Calculated properties

Calculations on RuIr2NiAl4 intermetallic [No. 99] with AM05 yield a D(E) averaged from about 0.4 eV below to about 0.4 eV above E_F of 0.275 states/eV per atom.
Calculations on Ca substituting for Zr in ZrGeO4 [I41/a] (1 in 4) with PBEsol yield a total spin moment m_s of the cell of 2 Bohr magnetons and a largest atomic spin magnetic moment of 0.177 Bohr magnetons.
Calculations on the neutral gallium self-interstitial in gold copper gallium telluride (AuCu2GaTe4) [No. 121] (32-atom cell, from the pure elements) with HSE06 (remark: doubtful: it includes the strain energy of another functional's geometry) yield a formation enthalpy of -0.8 eV.
With r2SCAN, we obtain for tellurium replacing selenium (site 1 of 3) in Mo2Nb2S5Se3 [No. 1] (1 in 6) (remark: doubtful: it includes the strain energy of another functional's geometry) a ΔE_sub of 0.7 eV.
With HSEsol, we obtain for scandium(III) selenide [No. 70] a calculated band gap of 1.4 eV. When it is measured, the band gap is 2.13 eV.
Calculations on Co4Ni intermetallic [No. 12] with MEAM (force field) yield an average volume per atom of 11 Å3/atom.
Calculations on a neutral Al-on-Ni antisite (site 1 of 3) in Ru2CoNi3Al6 [P3m1] (36-atom cell) with HSE06 yield a D(E) averaged from about 0.4 eV below to about 0.4 eV above E_F of 0.269 states/eV per atom.
Calculations on a (10-10)-oriented surface of scandium telluride (Sc8Te) [No. 189] (14.5 Å film) with HSE03 yield a D(E) averaged from about 0.2 eV below to about 0.2 eV above E_F of 0.914 states/eV per atom.